| Crystal | Case | Method | Remark | ΔH‡ (298 K, singlet path, vs. separated reactants) [kJ mol⁻¹] |
|---|---|---|---|---|
| gas-phase protolysis WHCp2(OH) + H2O → WCp2(OH)2 + H2 | - | r2SCAN-D4//ωB97X-D3(BJ) | the same calculation in ωB97M-V missed its lab check on activation energies | 159.3 |
| Si(NH$_2$)$_3$(OCH$_3$) + NH$_3$ → Si(NH$_2$)$_4$ + CH$_3$OH (gas-phase protonolysis) | - | CCSD(T)//ωB97X-D3(BJ) | the same calculation in ωB97M-V missed its lab check on activation energies | 116.4 |
| gas-phase oxidative addition Pt(CH3)2(cod) + HF → PtH(CH3)2(cod)F | cod: 1,5-cyclooctadiene | PBE0-D3(BJ)//ωB97X-D3(BJ) | the same calculation in ωB97M-V missed its lab check on activation energies; a far lower saddle may exist | 178.4 |
| SiH(CH$_3$)$_3$ + CH$_3$CH$_2$OH → SiH(CH$_3$)$_2$(OCH$_2$CH$_3$) + CH$_4$ (gas-phase protonolysis) | - | r2SCAN-D4//ωB97X-D3(BJ) | the same calculation in ωB97M-V missed its lab check on activation energies | 159.5 |